Computed values

Cu2MgSiTe4 (I-42m) was studied in ensemble Monte Carlo (on r2SCAN's valleys corrected by HSE06), where its (v_peak − v_d(2E_peak))/v_peak for electrons equals 15 %, its maximum electron drift velocity equals 0.62 10⁷ cm/s, its field required for 90% of maximum electron velocity equals 23 kV/cm, its MC-simulated electron mobility μ_n along the applied field equals 400 cm²/Vs, its average carrier energy for electrons under a 100 kV/cm applied field equals 0.196 eV and its electron ⟨v⟩ over the first 50 nm travelled at F = 100 kV/cm equals 0.64 10⁷ cm/s. Cu2CoO4 (Fd-3m) was studied in r2SCAN+U, where its ρ equals 5.91 g/cm^3, its ΔE vs. competing phases equals 19 meV atom⁻¹ and its DOS at the Fermi level equals 0.06 per eV per atom. Within r2SCAN, Li2Ni3F8 (P4332) is found to have a modulus of elasticity in shear of 23 GPa and an elastic modulus of 61 GPa. Cs2Cd2S3 (C2/m) was studied in Boltzmann equation in r2SCAN, where its wave-like tunneling fraction of the lattice thermal conductivity at 300 K from the Boltzmann transport equation with r2SCAN equals 20.11 %, its lattice thermal conductivity anisotropy ratio κ_max/κ_min at 300 K (BTE, r2SCAN) equals 2.00, its lattice contribution to the thermal conductivity along the least conducting axis at 300 K, calculated by solving the BTE with the r²SCAN functional equals 0.39 W m-1 K-1, its mean phonon Γ/ω at 300 K (r2SCAN BTE) equals 7.69 % and its lattice thermal conductivity (κ_xx + κ_yy + κ_zz)/3 at 300 K in r2SCAN equals 0.559 W m-1 K-1. Within r2SCAN+rVV10, InAlSb2 (P-4m2) is found to have an incompressibility of 52 GPa. Bi4Sb3Te (Pm) was studied in r2SCAN+rVV10, where its color coordinate difference a* − b* equals 0.4. Within phonons alone in r2SCAN, at 300 K, Sc4AsS4 (I4/m) is found to have an electron MFP at 300 K (r²SCAN, incl. SOC correction if any) of 8.5 nm and a phonon-limited electrical resistivity at 300 K of 36.74 μΩ·cm. Within r2SCAN, Ag2AlBSe4 (I-4) is found to have a phonon thermal conductivity κ_ph in the direction where it is highest, from the Boltzmann equation with r2SCAN at 300 K of 0.79 W m-1 K-1. Within HSE06, 6H-perovskite Ba3MgSb2O9 is found to have a calculated smallest valence-to-conduction band separation at the same k-point of 4.82 eV. Zr3Al2O (P4_132) was studied in Boltzmann equation in r2SCAN (remark: without scattering by electrons; metallic, and in good metals electrons carry most of the heat; the lattice part leaves out scattering by electrons, so may be too high), where its lattice thermal conductivity anisotropy ratio κ_max/κ_min at 300 K (BTE, r2SCAN) equals 1.00, its lattice contribution to the thermal conductivity along the least conducting axis at 300 K, calculated by solving the BTE with the r²SCAN functional equals 9.90 W m-1 K-1 and its lattice thermal conductivity (κ_xx + κ_yy + κ_zz)/3 at 300 K (r2SCAN, BTE) equals 9.90 W m-1 K-1. Within r2SCAN+rVV10, NaAlTe2 (I4/mcm) is found to have a κ_L along a at 300 K (BTE, r2SCAN) of 0.53 W m-1 K-1, a κ_lat,b (300 K, BTE, r2SCAN) of 0.53 W m-1 K-1, a lattice contribution to the c-axis thermal conductivity at 300 K from Boltzmann transport theory at the r2SCAN level of 1.98 W m-1 K-1, a phonon mean-free-path at a normalised accumulated thermal conductivity of 0.5 at 300 K (Peierls–Boltzmann equation, r²SCAN) of 4.9 nm, an isotropic average of the lattice thermal conductivity tensor at 300 K without isotopic disorder (phonon Boltzmann equation, r2SCAN meta-GGA) of 1.01 W m-1 K-1 and a 4ph scattering rate Γ_4ph normalised by the total rate for heat-carrying modes at 300 K (BTE with r2SCAN force constants) of 32.6 %. CdP4 (P2_1/c) was studied in Boltzmann equation in the hybrid HSE06, where its off-diagonal fraction κ_OD/κ_L at 300 K from phonon Boltzmann transport at the HSE06 level equals 13.05 %, its ratio of κ_L along the most conductive direction to that along the least conductive at 300 K (Boltzmann transport, HSE06) equals 2.33, its smallest eigenvalue of κ_lat (HSE06, phonon BTE, T = 300 K) equals 0.62 W m-1 K-1, its mean ratio of phonon linewidth to phonon frequency at 300 K from the Boltzmann equation with HSE06 force constants equals 6.38 %, its orientationally averaged κ_ph at T = 300 K from the BTE with HSE06 force constants equals 1.07 W m-1 K-1 and its directionally averaged HSE06 κ_L at 300 K with 20 nm grains equals 0.889 W m-1 K-1.